First-principles data

According to DFT-r2SCAN, In2Al5As4Sb3 (R3m) (-0.75% uniaxial strain along [0001]) has an energy relative to the unstrained cell of 0.527 meV/atom and a uniaxial stress, positive in tension of -0.829 GPa. According to rMS-RPBEl, PbSnO3 (I4/mcm) (+1.5% biaxial strain in the (001) plane) has an energy relative to the unstrained cell of 3.967 meV/atom and a mean in-plane stress, positive in tension of 3.486 GPa. At the Tersoff (force field) level, ordered Ge0.75Si0.25 (C2/m) (+1% uniaxial strain along [100]) shows an energy relative to the unstrained cell of 1.071 meV/atom and a uniaxial stress, positive in tension of 1.564 GPa. At the PET-MAD-S 1.6 (machine-learned potential) level, ordered Zr0.25Ti0.75Si0.75Ge0.25 (Pm) (+3.6% shear strain between [100] and [010]) shows an energy relative to the unstrained cell of 4.515 meV/atom and a shear stress of 2.593 GPa. According to DFT-r2SCAN, Ru3OsTe4Se4 (C2/m) (+1.5% uniaxial strain along [100]) has an energy relative to the unstrained cell of 1.986 meV/atom and a uniaxial stress, positive in tension of 2.071 GPa. According to MACE-MPA-0 (machine-learned potential), BaSrGeAs2 (P21) (-0.75% biaxial strain in the (001) plane) has an energy relative to the unstrained cell of 0.813 meV/atom and a mean in-plane stress, positive in tension of -0.578 GPa. According to DFT-PBEsol, 87R-carborundum (-2.4% biaxial strain in the (11-20) plane) has an energy relative to the unstrained cell of 20.83 meV/atom and a mean in-plane stress, positive in tension of -13.77 GPa. At the CHGNet 0.3.0+D3(BJ) (machine-learned potential) level, TiSHCl (R3m) (+1.6% biaxial strain in the (0001) plane) shows an energy relative to the unstrained cell of 3.603 meV/atom and a mean in-plane stress, positive in tension of 2.708 GPa. At the DFT-PBEsol level, kesterite-type Cu2ZnGeTe4 (+1.5% uniaxial strain along [001]) shows an energy relative to the unstrained cell of 0.713 meV/atom and a uniaxial stress, positive in tension of 0.676 GPa. According to DFT-PBEsol, In2AgAu3Sn3 (P3m1) (+4.5% shear strain between [11-20] and [0001]) has an energy relative to the unstrained cell of 1.691 meV/atom and a shear stress of 0.635 GPa. According to CHGNet 0.3.0 (machine-learned potential), Hf3Fe (Cmcm) (+1% biaxial strain in the (001) plane) (remark: doubtful: it relaxed to a cell whose proportions differ from the given one's by over 8%) has an energy relative to the unstrained cell of 0.703 meV/atom and a mean in-plane stress, positive in tension of 0.664 GPa. At the vdW-DF-cx level, chalcopyrite-type CuPN2 (+0.8% biaxial strain in the (100) plane) shows an energy relative to the unstrained cell of 1.161 meV/atom and a mean in-plane stress, positive in tension of 2.381 GPa. According to DFT-PBEsol, InGa2 (I4/mmm) (+2% biaxial strain in the (001) plane) (remark: doubtful: the k-mesh, or the interpolation on it, may be too coarse) has an energy relative to the unstrained cell of 4.295 meV/atom and a mean in-plane stress, positive in tension of 1.376 GPa. At the PET-OMAD-S (machine-learned potential) level, MoIr2Co (Cmcm) (-0.75% biaxial strain in the (001) plane) shows an energy relative to the unstrained cell of 3.082 meV/atom and a mean in-plane stress, positive in tension of -5.011 GPa. According to PET-OMAD-S (machine-learned potential), Sc3S2 (R-3m) (-1.5% biaxial strain in the (10-10) plane) has an energy relative to the unstrained cell of 3.931 meV/atom and a mean in-plane stress, positive in tension of -2.274 GPa. At the MACE-MPA-0 (machine-learned potential) level, Co4NiVS8 (R3m) (+3% biaxial strain in the (0001) plane, other dimensions held) shows an energy relative to the unstrained cell of 19.60 meV/atom and a mean in-plane stress, positive in tension of 6.538 GPa. At the PET-OMat-S (machine-learned potential) level, Nb4Al3 (I4/mmm) (+3% biaxial strain in the (001) plane) shows an energy relative to the unstrained cell of 22.28 meV/atom and a mean in-plane stress, positive in tension of 6.672 GPa. According to rev-vdW-DF2, Sc6SeTe8 (P3m1) (+2% biaxial strain in the (0001) plane, other dimensions held) has an energy relative to the unstrained cell of 6.309 meV/atom and a mean in-plane stress, positive in tension of 1.744 GPa. According to DFT-r2SCAN, Au2Co2TeO6 (C2/m) (+1.5% biaxial strain in the (010) plane) (remark: doubtful) has an energy relative to the unstrained cell of 4.106 meV/atom. At the DFT-r2SCAN level, NiPbH6 (R-3m) (+2.4% biaxial strain in the (10-10) plane) shows an energy relative to the unstrained cell of 2.383 meV/atom and a mean in-plane stress, positive in tension of 1.922 GPa. According to EAM (force field), FeCu2 (P21/m) (+3% shear strain between [100] and [010]) (remark: not the ground state) has an energy relative to the unstrained cell of 2.152 meV/atom and a shear stress of 1.935 GPa. At the N12 level, Ga6AlN3As4 (Imm2) (+3.38% shear strain between [010] and [001]) shows an energy relative to the unstrained cell of 3.985 meV/atom and a shear stress of 2.214 GPa. At the SevenNet-0 (machine-learned potential) level, TaMoCN (P3m1) (+1% biaxial strain in the (0001) plane, other dimensions held) shows an energy relative to the unstrained cell of 4.132 meV/atom and a mean in-plane stress, positive in tension of 5.912 GPa. According to DFT-r2SCAN, niobium monoarsenide (I41md) (+0.75% shear strain between [100] and [001]) has an energy relative to the unstrained cell of 0.247 meV/atom and a shear stress of 0.598 GPa. At the PET-OMat-S (machine-learned potential) level, FeZnPb2O6 (R3) (-1.5% uniaxial strain along [0001]) shows an energy relative to the unstrained cell of 1.277 meV/atom and a uniaxial stress, positive in tension of -2.034 GPa. According to PET-OMat-S (machine-learned potential), Ti2NbCu6Al3 (P4/mmm) (-1% biaxial strain in the (001) plane) has an energy relative to the unstrained cell of 0.903 meV/atom and a mean in-plane stress, positive in tension of -1.013 GPa. According to PET-OMAD-S (machine-learned potential), ordered Sc3Te0.5Se0.5 (Amm2) (+3% biaxial strain in the (001) plane) has an energy relative to the unstrained cell of 14.71 meV/atom and a mean in-plane stress, positive in tension of 3.520 GPa. At the DFT-PBEsol level, Ba4Au2BiP (Pmmm) (+3.38% shear strain between [001] and [010]) shows an energy relative to the unstrained cell of 2.169 meV/atom and a shear stress of 0.660 GPa. At the DFT-PBEsol level, HfCoGe (Pnma) (+2.4% biaxial strain in the (001) plane, other dimensions held) shows an energy relative to the unstrained cell of 19.45 meV/atom and a mean in-plane stress, positive in tension of 8.372 GPa. At the PET-MAD-S 1.6 (machine-learned potential) level, niobium(II) sulfide (P-6m2) (+1% biaxial strain in the (10-10) plane) shows an energy relative to the unstrained cell of 2.843 meV/atom and a mean in-plane stress, positive in tension of 2.811 GPa. At the PET-MAD-S 1.6 (machine-learned potential) level, Al6GaP4As3 (R3m) (+1.6% biaxial strain in the (0001) plane, other dimensions held) shows an energy relative to the unstrained cell of 6.056 meV/atom and a mean in-plane stress, positive in tension of 2.752 GPa. According to vdW-DF2, rhombohedral Ba2BiSbO6 (+1% biaxial strain in the (0001) plane) has an energy relative to the unstrained cell of 1.904 meV/atom and a mean in-plane stress, positive in tension of 1.938 GPa.